Computed values

Crystal, Symmetry, Functional, Result
Na4SnO3, "Cc, #9", DFT (PBE), V/N 18.2 Å3/atom
Cu3Au3Si, "R-3m, #166", r2SCAN meta-GGA, bulk modulus K 147 GPa
Mn10Fe10B19, P1, r2SCAN meta-GGA, largest local moment 2.57 μB; μ_0M 1.48 T; magnitude of the spin polarization at the Fermi level 0.0 %; energy of the lowest non-ferromagnetic order relative to the ferromagnetic state 44 meV per magnetic atom
Mn2Ni2Zn, "Imm2, #44", r2SCAN meta-GGA, theoretical density 7.70 g/cm^3; energy relative to competing phases 21 meV/atom; cohesive energy (E_coh) 3.68 eV/atom; N(E_F) 0.41 per eV per atom